Q: What does PET-OMAD-S (machine-learned potential) give for Al_Pb in orthorhombic PbO2 in #62 (sublattice concentration 1/8)?
A: The energy of substitution is -3.08 eV.